Zr2VS4Se2 (space group P3m1), at 2 GPa; r²SCAN+D3(BJ); net spin moment 0.11 μB/atom